Simulation summary

formula  system  method  remark  result
bare tungsten(110)  reaction [C2H3O2]* + MoOCl4 → Cl* + [C2H3O2]MoOCl3* at a full inhibitor layer of acetic acid (bound by AcOH → C2H3O2* + ½ H2; 7.4 per nm²), 1.48 nm² slab cell, gas phase at 10 Pa  transition-state theory on r²SCAN+rVV10  not checked against measurements; each molecule is taken to wait as the bound ion; from a constrained structure, not a true saddle; its electronic state is in doubt; the adsorbed precursor is ionized, so this holds only at about one per cell; with estimated vibrations  log10 of the pre-exponential factor for the reaction from the adsorbed state in s⁻¹ at 400 °C 11.8; log10 of the rate constant from the adsorbed state in s⁻¹ at 400 °C -19.7
H + Os system (two neutral atoms in free space)  lowest electronic state found, unrestricted calculation  scalar-relativistic r²SCAN  -  ⟨S^2⟩ at 0.7 Å separation 3.77; ⟨S^2⟩ at 0.8 Å separation 3.75; ⟨S^2⟩ at 0.9 Å separation 3.75; ⟨S^2⟩ at 1 Å separation 3.75; ⟨S^2⟩ at 1.1 Å separation 3.75; ⟨S^2⟩ at 1.2 Å separation 3.76